## 4H-SiC, Pd(Si) defect, at the h site of Si, total magnetic moment 1 μ_B for q = +1 and 2 μ_B for q = 0
DD-r2SCAN results
remark: such barriers missed their lab check, and real ones can be far lower
Marcus-theory energy barrier to hole capture, initial charge 0: 0.53 eV

## hawleyite (CdS), Sb(Cd) defect
G0W0 from r2SCAN + r2SCAN relaxation energies results
remark: not converged with the cell's size; not checked against measurements
(1+/2+) defect level above the top of the valence band: 0.61 eV

## ionizing collision of an electron with a free AsS molecule yielding As + S⁺ + 2e
CCSD(T)//ωB97X-D3(BJ) results
remark: not checked against measurements
thermochemical threshold at 0 K: 14.07 eV

## reaction MoH2(Cp)* → MoH(Cp)* + H* on Mo/N-terminated β-Mo2N(001)
optB88-vdW//rev-vdW-DF2 results
remark: the same calculation in rev-vdW-DF2 missed its lab check
activation barrier relative to the adsorbed reactant: 0.38 eV

## gaseous Pd(OAc)2, name: bis(acetato)palladium
ωB97X-D3(BJ) results
Pd Hirshfeld charge: 0.66 e
Hirshfeld charge on each acetato ligand: -0.33 e

## the intermediate in the aqueous oxidation of the Si-Si bond of Si(SiH3)(PH2)(OH)-SiH3 (a cluster model of silicon with phosphorus) by peracetic acid, 3 further explicit waters, etchant at 1 mol/L, multistep oxidation; at this point: adduct
B3LYP-D4/C-PCM results
length of the Si–Si bond to the leaving group: 2.370 Å

## a-InGaZnO4 (low density, 5.53 g/cc), O atom (bonded to 1 Ga and 3 Zn at 1.89 to 2.20 Å), melt-quench model no. 3, without defects
LAK on r2SCAN geometries results
remark: such values missed their lab check; a learned potential made the glass
nuclear quadrupole coupling constant C_Q of ¹⁷O: -1.66 MHz

## amorphous In-Ga-Zn oxide (In:Ga:Zn = 10:1:1), O atom (bonded to 4 In; 3.51 Å from the defect) at interstitial H (charge -1; as H on metal; nearest metals In at 1.9 Å, In at 2.2 Å, In at 2.5 Å, In at 3.4 Å and In at 3.6 Å)
r²SCAN results
remark: such values missed their lab check; a learned potential made the glass; usually not the lowest form at this charge; includes a lasting rearrangement of the glass
nuclear quadrupole coupling constant C_Q of ¹⁷O: 3.12 MHz
ηQ: 0.29